DFT results

With r²SCAN+rVV10, we obtain for CdIn2GeAs4 [I-4, No. 82] a magnetic moment of 0.00 Bohr magnetons per atom. With PBEsol, we obtain for the (100) facet of CoCuBe [P4/mmm, No. 123] a surface energy per unit area of 2.40 J m-2. Calculations on Ru2VO6 [P2_1/c, No. 14] with r²SCAN+U yield a cell volume per atom of 10.2 Å³ per atom. With r²SCAN, we obtain for LuCoC [P4_2/mmc, No. 131] a formation enthalpy of -0.39 eV per atom. Calculations on the (01-18) facet of ScTiFeCo3GaAl [R3m, No. 160] with r²SCAN yield a surface energy per unit area of 2.05 J m-2. Calculations on Ba3V2O7 [I4/mmm, No. 139] with r²SCAN+U yield a largest local moment of 0.76 μB, a magnetic polarization J of 0.00 T and an energetic preference for ferromagnetism over the lowest-lying alternative ordering of -51 meV per magnetic atom. With r²SCAN+rVV10, we obtain for SnMo2O5 [C2/c, No. 15] a formation enthalpy of -1.96 eV per atom. Calculations on CaMnO(SeO3) [P1, No. 1] with r²SCAN+U yield a formation enthalpy of -1.98 eV per atom. Calculations on Ru2Ag3As5 [Pm, No. 6] with r²SCAN+rVV10 yield a cell volume per atom of 17.2 Å³ per atom. With r²SCAN, we obtain for Li2CaTi3Sb2Te3 [R3m, No. 160] a formation enthalpy of -0.94 eV per atom. Calculations on 1T-cobalt disulphide with r²SCAN+rVV10 yield a computed energy band gap of 0.00 eV. As measured, CoS2 (Pa-3) has a band gap of 0 eV (a metal, no gap). With r²SCAN, we obtain for ScGe3N5 [P3m1] a magnetic moment of 0.00 Bohr magnetons per atom. Calculations on Y2GaN3 [Pnma, No. 62] with r²SCAN yield a density of 6.18 g/cc and a cohesive energy (E_coh) of 5.62 eV per atom. Calculations on Y2ScZrO5N [P2_1, No. 4] with r²SCAN yield a G-modulus of 79 GPa and a Young's modulus of elasticity of 207 GPa. Calculations on AlHfBO5 [P2_12_12_1, No. 19] with r²SCAN yield a magnetic moment of 0.00 Bohr magnetons per atom. With r²SCAN, we obtain for Ca2Ru3O8 [C2/m] a cell volume per atom of 12.8 Å³ per atom.